Computed values

PdNiAg2 (Pmmm), +1.6% biaxial strain in (010), no Poisson relaxation by RPBE → near-Fermi-level density of states (DOS, window half-width ≈ 0.2 eV) 1.032 states/eV per atom, spin polarization near the Fermi level -62.30 %, largest atomic spin magnetic moment 0.496 μB, E_strain 5.448 meV atom⁻¹, average in-plane stress (tensile positive) 3.320 GPa
Pd4SiGe3 (Pm) by PET-OMat-S (machine-learned potential) → lowest zone-center optical phonon frequency (negative if imaginary) 83.19 cm⁻¹
WMoS4, sheet by DFT (r2SCAN) → electron affinity 4.21 eV
MnSeO4 (Cmcm), no spin by SCAN → ΔE vs. FM start 1344 meV per Mn atom